r²SCAN predicts that substitutional platinum adjacent to carbon at an interstitial site in elemental silicon (charge +1, Cs symmetry) has an average distance between the defect C and its 3 neighbouring Si atoms in a supercell of 64 lattice sites sampled at a single k-point of 1.822 Å and a total magnetic moment (spin contribution) of 1 μ_B.